Computed values

| formula | space group | case | theory | remark | result |
|---|---|---|---|---|---|
| Cs2InBr5 | P4/mmm | - | PET-MAD-S 1.6 (machine-learned potential) | - | cell volume per atom 41.0 A^3/atom |
| MgZrIrAl | F-43m | (110) surface, 4.5 Å film | r2SCAN | - | electron affinity χ 3.78 eV |
| triclinic HMnCl3 | No. 2 | nanosheet, 2-layer slab | r2SCAN+rVV10 | not the ground state | out-of-plane distance between the outermost atoms 10.82 Å; mean spacing of neighbouring layers 6.710 Å |
| (001)-oriented tetragonal Ge3Si2 surface | No. 141 | slab thickness 13.9 Å, H-passivated | HSE06 | - | electron affinity χ 3.42 eV |
| (11-20)-oriented rhombohedral Rb4BeP2 surface | No. 166 | thickness t = 11.5 Å | r2SCAN | - | ionization potential (IP) 2.38 eV |
| Mg3AgIn12 | P4/mmm | neutral Ag-on-Mg antisite (site 2 of 2), 32-atom cell, from the pure elements | HSE06 | doubtful: it includes the strain energy of another functional's geometry | formation energy E_f 0.37 eV |
| (11-20)-oriented trigonal La3BiS2 surface | No. 164 | thickness t = 8.6 Å | TASK | - | average DOS within approximately ±0.2 eV of the Fermi level 0.463 states/eV per atom |
| (100)-oriented tetragonal RbNaSe surface | No. 129 | thickness t = 4.8 Å | PBEsol+D3(BJ) | - | ionization potential (IP) 2.80 eV |